{"formula": "BaPd5Ga2", "sg": "Immm", "case": "(010) surface, 10.6 Å film", "xc": "DFT-HSE06", "remark": "doubtful", "density of states within about 0.2 eV of the Fermi level [states/eV per atom]": 0.273}
{"formula": "(100)-oriented SrFeO₂Cl surface", "sg": "C2/m", "case": "film 9.5 angstroms in thickness", "xc": "DFT-PBEsol", "remark": "not the ground state", "density of states within about 0.2 eV of the Fermi level [states/eV per atom]": 0.464, "spin polarisation near the Fermi level [%]": -58.03, "largest spin moment on one atom [μB]": 3.007}
{"formula": "BaAg2BSe4", "sg": "I-42m", "case": "(100) surface, 6.8 Å film", "xc": "DFT-HSE06", "density of states within about 0.2 eV of the Fermi level [states/eV per atom]": 0.276}
{"formula": "HfTi2C", "sg": "Cmmm", "case": "(100) surface, 6.9 Å film", "xc": "DFT (LDA)", "density of states within about 0.2 eV of the Fermi level [states/eV per atom]": 1.147}
{"formula": "ScHfNi", "case": "(001) thin film, thickness: approx. 8 Å, indexing: ordered cell", "xc": "DFT-HSE06", "remark": "doubtful: the average over energy may be far from the value at the Fermi level itself, and can even change the other way", "density of states within about 0.2 eV of the Fermi level [states/eV per atom]": 0.580}
{"formula": "(101)-oriented Th₂Ge surface", "sg": "I4/mcm", "case": "film 11.6 angstroms in thickness", "xc": "N12", "density of states within about 0.2 eV of the Fermi level [states/eV per atom]": 1.147}
{"formula": "(100)-oriented Ca₃PdZn₈ surface", "sg": "C2/m", "case": "film 13.1 angstroms in thickness", "xc": "optB88-vdW", "density of states within about 0.2 eV of the Fermi level [states/eV per atom]": 0.417}
{"formula": "(001)-oriented Mg₄Co surface", "sg": "C2/c", "case": "film 11.7 angstroms in thickness", "xc": "rMS-RPBEl", "density of states within about 0.2 eV of the Fermi level [states/eV per atom]": 0.502, "spin polarisation near the Fermi level [%]": -6.59, "largest spin moment on one atom [μB]": 1.210}
{"formula": "WSi₃C₄", "sg": "Cm", "xc": "DFT-r2SCAN", "density of states within about 0.2 eV of the Fermi level [states/eV per atom]": 0.269}
{"formula": "Fe5Ir", "sg": "Cmmm", "case": "(100) surface, 4.0 Å film", "xc": "DFT-HSE06", "density of states within about 0.2 eV of the Fermi level [states/eV per atom]": 0.447, "spin polarisation near the Fermi level [%]": -45.17, "largest spin moment on one atom [μB]": 3.183}
{"formula": "NbNiB2", "sg": "Pnma", "case": "(001) surface, 4.1 Å film", "xc": "HSE12", "density of states within about 0.2 eV of the Fermi level [states/eV per atom]": 0.374}
{"formula": "(100)-oriented BaMgPtGe₂ surface", "sg": "I4̄m2", "case": "film 8.8 angstroms in thickness", "xc": "DFT-r2SCAN", "density of states within about 0.2 eV of the Fermi level [states/eV per atom]": 0.471}
{"formula": "(101̄0)-oriented Y₃Rh₂NiIn₃ surface", "sg": "P6̄2m", "case": "film 19.3 angstroms in thickness", "xc": "DFT (LDA)", "density of states within about 0.2 eV of the Fermi level [states/eV per atom]": 0.647}
{"formula": "La₂SeSTe₄", "sg": "Amm2", "case": "nanosheet, 1 monolayer", "xc": "HSE06+D3(BJ)", "density of states within about 0.2 eV of the Fermi level [states/eV per atom]": 0.142}
{"formula": "(110)-oriented IrRh₃ surface", "sg": "Pmmm", "case": "film 4.4 angstroms in thickness", "xc": "HSEsol+SOC", "remark": "doubtful", "density of states within about 0.2 eV of the Fermi level [states/eV per atom]": 0.909}
{"formula": "(101̄0)-oriented WCo surface", "sg": "R3̄m", "case": "film 3.9 angstroms in thickness", "xc": "DFT-HSE06", "density of states within about 0.2 eV of the Fermi level [states/eV per atom]": 0.553, "spin polarisation near the Fermi level [%]": -14.94, "largest spin moment on one atom [μB]": 2.014}
{"formula": "(0001)-oriented Ca₄Pd₂Au surface", "sg": "R3̄m", "case": "film 8.1 angstroms in thickness", "xc": "DFT-r2SCAN", "density of states within about 0.2 eV of the Fermi level [states/eV per atom]": 0.615}
{"formula": "PuPt2Si2", "sg": "P4/nmm", "case": "(100) surface, 6.3 Å film", "xc": "DFT-PBEsol", "remark": "not the ground state", "density of states within about 0.2 eV of the Fermi level [states/eV per atom]": 2.229, "spin polarisation near the Fermi level [%]": 73.82, "largest spin moment on one atom [μB]": 5.172}
{"formula": "Zr₃VTe₈", "sg": "R3̄m", "case": "nanosheet, 1 monolayer", "xc": "DFT-r2SCAN", "density of states within about 0.2 eV of the Fermi level [states/eV per atom]": 0.396}
{"formula": "(101)-oriented CaCu₄Zn₄ surface", "sg": "I4/m", "case": "film 7.6 angstroms in thickness", "xc": "DFT-r2SCAN", "remark": "doubtful", "density of states within about 0.2 eV of the Fermi level [states/eV per atom]": 0.407}
{"formula": "(001)-oriented Sc₂GaSn₃ surface", "sg": "I4₁/amd", "case": "film 7.5 angstroms in thickness", "xc": "DFT-HSE06", "density of states within about 0.2 eV of the Fermi level [states/eV per atom]": 0.667}
{"formula": "(010)-oriented V₃Mo surface", "sg": "Cmcm", "case": "film 16.8 angstroms in thickness", "xc": "r2SCAN+SOC", "density of states within about 0.2 eV of the Fermi level [states/eV per atom]": 1.307}
{"formula": "(001)-oriented Ti₄C₂O surface", "sg": "C2/m", "case": "film 13.9 angstroms in thickness", "xc": "DFT-PBEsol", "density of states within about 0.2 eV of the Fermi level [states/eV per atom]": 0.573}
{"formula": "Be₂Re", "case": "(101̄0) thin film, ~11 Å thick, outermost Be replaced by Hf", "xc": "DFT-HSE06", "density of states within about 0.2 eV of the Fermi level [states/eV per atom]": 0.381}